Compound & Space group & System & Method & Remark & Result \\
\hline
TlYSSe & P$\bar{6}$m2 & - & r²SCAN & - & calculated smallest direct gap 2.724 eV \\
AlRu$_{4}$Ti$_{3}$ & R$\bar{3}$m & - & r²SCAN & - & density of states within about 0.2 eV of the Fermi level 0.514 states/eV per atom \\
BiTlSTe & R3m & - & GGA-PBEsol & - & volume 29.8 Å³/atom \\
AlCo$_{2}$Si & Fm$\bar{3}$m & +1.6% biaxial strain in the (110) plane & PBEsol+DMFT & - & calculated band gap 0.00 eV \\
Mo$_{2}$TiNb & F$\bar{4}$3m & - & HSE & without LO-TO splitting & top optical phonon 277 cm-1 \\
Sb$_{3}$Se$_{2}$ & R$\bar{3}$m & -3.6% biaxial strain in the (0001) plane, other dimensions held & GAM & - & lowest optical phonon at the zone centre (negative if imaginary) 18.82 cm⁻¹ \\
Al$_{4}$BAs$_{5}$ & R3m & - & PET-OMat-S (machine-learned potential) & - & shear modulus (Hill average) 42.07 GPa; Young's modulus (Hill average) 105.7 GPa; elastic constant C11 128.6 GPa; elastic constant C12 44.93 GPa; elastic constant C13 36.52 GPa; elastic constant C33 160.1 GPa \\
NiPdSi$_{2}$ & Pmm2 & - & GGA-PBEsol & without LO-TO splitting & top optical phonon 390 cm-1 \\